First-principles data

Within DFT (PBEsol), a substitutional beryllium impurity at the silicon site in 4H-SiC (4H polytype, hexagonal (h) Si site, charge -2) is found to have an interatomic separation r(Be-C) for the 3 C atoms closest to Be of 1.89 Å, a force constant k of the Be–C stretch (3 nearest C atoms) of 3.2 eV/Å², an interatomic distance r(Be–C) to the 4th closest C atom of 1.91 Å and a Be–C stretching force constant for the 4th nearest C atom of 2.8 eV/Å².